When near-interface H interstitial in the o-HfO2(100)/a-SiO2 stack (z = 1.8 Å into a-SiO2 (z = 0 at interface 1), nearest bonded atoms 1 O at q = +1 and 1 Si at q = -1) is calculated with TASK (remark: one site in one model; the H stays a proton, with its electrons on the stack's own atoms; the same calculation in HSE06 missed its lab check), the U_eff = E(q+1) + E(q−1) − 2E(q) at q = 0 is -3.53 eV.